We ran DD-PBE0 on HSE06 geometries on a manganese atom occupying a zirconium lattice site in baddeleyite (ZrO₂) (charge 0, spin 3/2, about C1 symmetry, nucleus: Zr with 7 O at 2.04 to 2.26 Å, 3.12 Å from the atom with the most spin) (remark: hardly checked against measurements for such a metal; the isotropic part lacks core polarization) and found that its ⁹¹Zr anisotropic hyperfine coupling constant b (A∥ = a + 2b) is -0.70 MHz.